Computed values

r2SCAN meta-GGA predicts that ordered Sc2Te0.5Se2.5 (C2) has an absorption edge at α = 10 μm⁻¹ of 1.772 eV, a reflectivity R(λ = 589 nm) of 35.42 %, a RI at 589 nm of 3.729, an absorption index k at 589 nm of 0.856, a RI at 193 nm of 1.529 and an absorption index k at 193 nm of 1.470.